crystal; space group; system; method; remark; result
C4H14Br2CoN2O6; P21/c; -; PBEsol; -; magnetic moment per atom 0.10 μ_B/atom
tetragonal PdPtRhCr; P4mm; -; MACE-MPA-0 (machine-learned potential); -; volume per atom 14.4 Å³ per atom
orthorhombic Ni7PtMnFe3; Pmmm; -; r2SCAN; -; volume per atom 11.7 Å³ per atom
monoclinic ordered InSe0.5S0.5; Cm; -; r2SCAN+D3(BJ); -; electron band mass 0.29 m_e
C4H9NO4Se; Pc; at 4.5 GPa; HSE06+D3(BJ); -; electron band mass 1.74 m_e
monoclinic InPO; C2/m; -; HSE06+D3(BJ); doubtful: it includes the strain energy of another functional's geometry; heat of formation -0.69 eV per atom
tetragonal SiH8; I-4m2; at a pressure of 1 GPa; rev-vdW-DF2; -; harmonic mean of the directional hole effective masses 2.380 m_e
tetragonal CS2; P42/mnm; at a pressure of 0.5 GPa; HSE06+D3; -; calculated bandgap energy 3.84 eV
tetragonal SnZnPt2Ca; P4/nmm; -; PET-OMat-S (machine-learned potential); -; incompressibility 88 GPa
trigonal SnBeNa2P2; P3m1; -; HSE06; -; "calculated direct band gap 2.102 eV; harmonic mean of the directional hole effective masses 0.296 m_e"
cubic ZnKCl3; Pm-3m; -; SevenNet-l3i5 (machine-learned potential); -; incompressibility 34 GPa
triclinic In2AuCuPd6; P-1; +1.6% (001) biaxial strain; HSE06; -; volume per atom 16.2 Å³ per atom